Calculated properties

ZrO2: monoclinic ZrO2 with 1 Nb added, and 1 O and 1 Zr removed, in charge state +1, structure 6c28d2 was studied in PBEsol, where its total energy change from the initial state equals -0.25 eV.